Formula; Symmetry; System; Functional; Remark; Result
cobalt indium sulfide (Co4InS8); F-43m; (0 0 1) surface plane, 4.8 Å film; DFT (PBEsol); -; "density of states within about 0.2 eV of the Fermi level 0.460 states/eV per atom; spin polarisation near the Fermi level -38.68 %; largest spin moment on one atom 0.636 μB"
Y4NbN5; I4; (110) surface, 15.8 Å film; MS-PBEl; -; density of states within about 0.2 eV of the Fermi level 0.337 states/eV per atom
NdFe2Si2; I4/mmm; -; TASK; -; "density of states within about 0.2 eV of the Fermi level 0.831 states/eV per atom; spin polarisation near the Fermi level -28.52 %; largest spin moment on one atom 3.027 μB"
LaSb2; P4/nmm; -; DFT (r2SCAN); doubtful: it relaxed to a cell whose proportions differ from the given one's by over 8%; density of states within about 0.2 eV of the Fermi level 0.777 states/eV per atom
ScPdIn2 intermetallic; C2/m; -; DFT (r2SCAN); -; density of states within about 0.2 eV of the Fermi level 0.583 states/eV per atom
hafnium niobium molybdenum carbide (Hf2NbMoC4); R3m; (11-20) surface plane, 8.0 Å film; hybrid DFT (HSE06); -; density of states within about 0.2 eV of the Fermi level 0.240 states/eV per atom
calcium platinum phosphide (Ca2PtP); Amm2; -; MS-B86bl; -; "density of states within about 0.2 eV of the Fermi level 0.579 states/eV per atom; mean Fermi velocity 3.023 10⁵ m/s"
TiMnFePt intermetallic; F-43m; (1 1 0) surface plane, 4.2 Å film; optPBE-vdW; doubtful; "density of states within about 0.2 eV of the Fermi level 1.103 states/eV per atom; spin polarisation near the Fermi level 17.60 %; largest spin moment on one atom 3.249 μB"
iron zirconium silicide (Fe2ZrSi2); I4/mmm; (1 0 0) surface plane, 7.6 Å film; DFT (PBEsol); -; "density of states within about 0.2 eV of the Fermi level 0.871 states/eV per atom; spin polarisation near the Fermi level -34.07 %; largest spin moment on one atom 1.440 μB"
SrCaGa2; Amm2; (110) surface, 9.1 Å film; MS-PBEl; -; density of states within about 0.2 eV of the Fermi level 0.624 states/eV per atom
RaMnSbF; P4/nmm; -; DFT (r2SCAN); not the ground state; "density of states within about 0.2 eV of the Fermi level 0.233 states/eV per atom; spin polarisation near the Fermi level -51.03 %; largest spin moment on one atom 4.532 μB"
(1 0 0) CaBe2Ge2-type ThCo2P2 surface; -; 6.0 Å film; DFT (r2SCAN); -; "density of states within about 0.2 eV of the Fermi level 0.656 states/eV per atom; spin polarisation near the Fermi level 1.68 %; largest spin moment on one atom 0.339 μB"
Y3Co2 intermetallic; -; thin film exposing the (0001) face, about 12 Å thick; MS-B86bl; -; density of states within about 0.2 eV of the Fermi level 0.752 states/eV per atom
Ta2BP; P6_3/mmc; -; vdW-DF2; -; density of states within about 0.2 eV of the Fermi level 0.224 states/eV per atom
hafnium niobium nickel silicide (HfNbNiSi2); C2/m; (0 1 0) surface plane, 3.8 Å film; DFT (PBEsol); -; density of states within about 0.2 eV of the Fermi level 0.625 states/eV per atom
yttrium zirconium boride (YZrB4); P6/mmm; (11-20) surface plane, 6.4 Å film; SG4; -; density of states within about 0.2 eV of the Fermi level 0.555 states/eV per atom
ZrTi5; P-62m; (10-10) surface, 13.3 Å film; BEEF-vdW; -; density of states within about 0.2 eV of the Fermi level 1.448 states/eV per atom
manganese rhodium germanide (Mn2Rh3Ge); P-3m1; (11-20) surface plane, 8.5 Å film; BEEF-vdW; -; "density of states within about 0.2 eV of the Fermi level 0.778 states/eV per atom; spin polarisation near the Fermi level 19.76 %; largest spin moment on one atom 3.890 μB"
zirconium niobium nitride (Zr3NbN4); R-3m; (11-20) surface plane, 8.0 Å film; DFT (PBEsol); -; density of states within about 0.2 eV of the Fermi level 0.542 states/eV per atom
SrAuAs; P-6m2; (11-20) surface, 6.6 Å film; DFT (r2SCAN); -; density of states within about 0.2 eV of the Fermi level 0.191 states/eV per atom
BaMg3La2 intermetallic; P4/mmm; -; r²SCAN+D3(BJ); -; density of states within about 0.2 eV of the Fermi level 0.918 states/eV per atom
La2Pd2Ge; P4/mbm; -; DFT (r2SCAN); -; density of states within about 0.2 eV of the Fermi level 0.572 states/eV per atom
(1 0 0) MnVSb2O8 surface; Cmmm; 9.7 Å film; hybrid DFT (HSE06); -; "density of states within about 0.2 eV of the Fermi level 0.079 states/eV per atom; spin polarisation near the Fermi level 99.98 %; largest spin moment on one atom 3.480 μB"
titanium copper silicide (Ti3Cu4Si2); P-62m; (10-10) surface plane, 10.5 Å film; AM05; -; density of states within about 0.2 eV of the Fermi level 0.630 states/eV per atom
Au2Al intermetallic; I4_1/amd; -; v2-sregTM; -; density of states within about 0.2 eV of the Fermi level 0.308 states/eV per atom
magnesium scandium sulfide (MgScS2); R-3m; -; hybrid DFT (HSE06); -; "density of states within about 0.2 eV of the Fermi level 0.338 states/eV per atom; mean Fermi velocity 5.727 10⁵ m/s"
Ta6V7; R-3m; (10-11) surface, 12.8 Å film; HSEsol; -; density of states within about 0.2 eV of the Fermi level 0.665 states/eV per atom
HfIrCoAl intermetallic; F-43m; -; DFT (r2SCAN); -; "density of states within about 0.2 eV of the Fermi level 0.245 states/eV per atom; mean Fermi velocity 5.292 10⁵ m/s; spin polarisation near the Fermi level 99.94 %; largest spin moment on one atom 1.260 μB"
Hf2CoAu intermetallic; P2_1/m; -; hybrid DFT (HSE06); -; density of states within about 0.2 eV of the Fermi level 0.446 states/eV per atom
Ti3Ir2Zn3; P-62m; (10-10) surface, 18.1 Å film; hybrid DFT (HSE06); -; density of states within about 0.2 eV of the Fermi level 0.540 states/eV per atom
niobium carbide (Nb10C7); C2/m; (1 1 0) surface plane, 9.7 Å film; GAM; -; density of states within about 0.2 eV of the Fermi level 0.581 states/eV per atom
AuAgIn intermetallic; P4/nmm; (1 0 0) surface plane, 8.9 Å film; BEEF-vdW; doubtful; density of states within about 0.2 eV of the Fermi level 0.327 states/eV per atom